Computed values

intermetallic Lu2Ni2In (P4/mbm), point defect Hg_{In}, substitution level 1/6 / GGA-PBEsol / density of states within about 0.4 eV of the Fermi level 0.672 states/eV per atom
Ni5S7O (Cm) / r²SCAN / volume 15 Å³/atom